DFT results

SrAlSiH in P3m1 by PBEsol -> enthalpy of formation -0.47 eV atom⁻¹
Ta2NbP3 in R32 by TM (remark: doubtful: it includes the strain energy of another functional's geometry) -> enthalpy of formation -1.03 eV atom⁻¹
MgZn2P2 in P-3m1 by WC (remark: doubtful: it includes the strain energy of another functional's geometry) -> enthalpy of formation -0.40 eV atom⁻¹
Cs2HfBr2Cl3I in Fmm2 by PET-OMat-S+D3(BJ) (machine-learned potential) -> enthalpy of formation -2.08 eV atom⁻¹
Nb3Cu2Al4 in C2/m by SevenNet-l3i5 (machine-learned potential) -> enthalpy of formation -0.29 eV atom⁻¹
Ti2Si in I4/mcm by optB88-vdW (remark: doubtful: it includes the strain energy of another functional's geometry) -> enthalpy of formation -0.62 eV atom⁻¹
Pd3NiGa4 in R3 by PET-OMat-S (machine-learned potential) -> enthalpy of formation -0.57 eV atom⁻¹
Ni6TiSi4 in P-6m2 by LDA (remark: doubtful: it includes the strain energy of another functional's geometry) -> enthalpy of formation -0.68 eV atom⁻¹
BaCuGa2 in Cmcm by HSE06 -> enthalpy of formation -0.38 eV atom⁻¹
Ni2Al in Pnma by mBEEF -> enthalpy of formation -0.59 eV atom⁻¹
Cu3In in P63/mmc by PBEsol -> enthalpy of formation -0.02 eV atom⁻¹
V2MoSe6 in C2/m by OFR2 (remark: doubtful: it includes the strain energy of another functional's geometry) -> enthalpy of formation -0.71 eV atom⁻¹
Na2Pb2S3 in C2/m by LDA -> enthalpy of formation -0.87 eV atom⁻¹
Ca4Cu2SO5 in C2/m by PBEsol -> enthalpy of formation -2.08 eV atom⁻¹
HfZr4CN4 in Imm2 by r²SCAN+SOC (remark: doubtful: it includes the strain energy of another functional's geometry) -> enthalpy of formation -1.79 eV atom⁻¹
CaCu4Zn2 in I4/mmm by HSE06 (remark: doubtful: it includes the strain energy of another functional's geometry) -> enthalpy of formation -0.12 eV atom⁻¹
Ca3MgB16 in Pm by vdW-DF2 -> enthalpy of formation -0.28 eV atom⁻¹
Sc4Pd4SnPb in P4/m by LAK (remark: doubtful: it includes the strain energy of another functional's geometry) -> enthalpy of formation -0.71 eV atom⁻¹
RuCo4Al5 in Cmmm by r2SCAN (remark: doubtful: it includes the strain energy of another functional's geometry) -> enthalpy of formation -0.61 eV atom⁻¹
Sr3CaPt2Pd in R3m by PBEsol -> enthalpy of formation -0.62 eV atom⁻¹
TaCu5 in P4/mmm by MACE-MPA-0 (machine-learned potential) (remark: doubtful: it relaxed to a cell whose proportions differ from the given one's by over 8%) -> enthalpy of formation 0.05 eV atom⁻¹
Ba4SnGe3O12 in P1 by LDA (remark: doubtful: it includes the strain energy of another functional's geometry) -> enthalpy of formation -2.60 eV atom⁻¹
RbIn3 in I-4m2 by PET-MAD-S 1.6 (machine-learned potential) -> enthalpy of formation -0.25 eV atom⁻¹
La6In2Sb in P-62m by r2SCAN -> enthalpy of formation -0.64 eV atom⁻¹